Formula; Symmetry; Method; Formation energy [eV atom⁻¹]
tetragonal CdSc2Te4; I-4, tetragonal; DFT (LDA); -0.7